DFT results

Within HSE06+D3(BJ), an O dangling bond (backed by one Hf) with added H near the interface of amorphous HfO2 on monolayer WSe2 (within non-crystalline HfO2, 1.3 Å from interface no. 1) (remark: one site in one model; a lower structure may be missing; not checked against measurements) is found to have a binding energy (positive if bound) relative to interstitial H 5.3 Å into the amorphous HfO2 (Fermi level at the VBM of monolayer WSe2) of 2.06 eV, a binding energy (positive if bound) relative to interstitial H 5.3 Å into the amorphous HfO2 (Fermi level at mid-gap of monolayer WSe2) of 2.36 eV and a binding energy (positive if bound) relative to interstitial H 5.3 Å into the amorphous HfO2 (Fermi level at the CBM of monolayer WSe2) of 1.89 eV.